Calculations on a random solid solution of Sc0.125Bi0.875VO4 (I41/amd, no. 141) with r²SCAN yield a V/N of 14.0 Å³ per atom.

With r²SCAN, we obtain for a random alloy of Mn0.5Zn0.5Pd (P4/mmm) a V/N of 14.4 Å³ per atom.